With ωB97M-V/SMD//B3LYP-D4 with no outer waters, we obtain for aqueous-phase [VO$_{2}$F(OH)]− (tetrahedral configuration, multiplicity 1) a Wiberg bond index (WBI) between V and F of 0.60, a smallest Wiberg bond order between V and an oxo ligand of 1.71, a highest V–oxo Wiberg bond order of 1.72 and a Wiberg index for the vanadium–hydroxide bond of 0.80.